Simulation summary

crystal	space group	functional	result
rutile ZnF2	P42/mnm	r2SCAN	electron density-of-states effective mass 0.45 mₑ; Nc at 300 K 7.6e+18 per cm³; mh* 2.8 mₑ; density of states effective mass of holes 4.7 mₑ; 300 K effective density of valence-band states NV 2.6e+20 per cm³; splitting of the top two valence bands 0.00 eV
KLuZnS₃	Cmcm	r2SCAN	ΔHf -1.73 eV/atom
Pd₆AuIn₈	R-3	r2SCAN	shortest Pd–In bond length 2.73 Å; shortest Pd–Au bond length 2.82 Å
MoCrGaC	P-6m2	r2SCAN	saturation magnetisation μ_0M_s 0.49 T; spin polarization at the Fermi level 11 %